Simulation summary

Task: estimate the MS2 result for Fe6ZnSi (#187) (remark: doubtful: it includes the strain energy of another functional's geometry).
Answer: formation energy -0.08 eV/atom

Q: What does MACE-MPA-0 (machine-learned potential) give for Bi2Te3O10 (#15) (remark: doubtful: it relaxed to a cell whose proportions differ from the given one's by over 8%)?
A: The shear modulus (Hill average) is 15.83 GPa, the Young's modulus (Hill average) is 38.97 GPa, the Poisson's ratio (Hill average) is 0.231, the longitudinal speed of sound in a polycrystal is 2.738 km/s, the transverse speed of sound in a polycrystal is 1.619 km/s and the elastic Debye temperature is 205.2 K.

Task: estimate the HSE06+D3 result for Cl (#64) (remark: doubtful).
Answer: hole mass (harmonic mean over directions) 7.059 m_e

Q: What does PBEsol+D3(BJ) give for Ag3CuS2 (#88)?
A: The calculated smallest direct gap is 1.092 eV.
Experiment gives Ag3CuS2 (jalpaite, I41/amd) an optical gap of 1.05 eV (optical reflectance).

Task: estimate the r2SCAN-L result for SrMgSn2Se4 (Cmmm) (-1.5% biaxial strain in the (100) plane).
Answer: calculated band gap 0.00 eV

Q: What does GGA-PBEsol give for NiGaSi2O6 (#146) (R3-type order, 23% pairs of dissimilar atoms) (remark: doubtful: the cell isn't fully relaxed)?
A: The formation energy is -1.90 eV/atom.

Task: estimate the WC result for Mn2CoSn3 (#65).
Answer: magnetic moment 0.81 μB/atom

Q: What does rSCAN give for SnSe2 (#60)?
A: The calculated band gap is 0.00 eV.
Experimentally, SnSe2 (P-3m1) has a band gap of 1.0 eV (n-type).

Q: What does PET-OMat-S (machine-learned potential) give for Ta2Al (#139)?
A: The shear modulus (Hill average) is 70.66 GPa, the Young's modulus (Hill average) is 185.4 GPa, the elastic constant C11 is 220.8 GPa, the elastic constant C12 is 173.8 GPa, the elastic constant C13 is 98.77 GPa and the elastic constant C33 is 292.9 GPa.

Q: What does SCAN+rVV10 give for Co3Pt2Cu (#12) (remark: doubtful: it includes the strain energy of another functional's geometry)?
A: The formation energy is -0.13 eV/atom.

Q: What does r²SCAN give for Bi2ScS4I (#12)?
A: The electron effective mass is 0.45 m_e.

Q: What does GGA-PBEsol give for Mg2ZrTiIr2Zn2 (#115)?
A: The volume is 15.7 Å³/atom.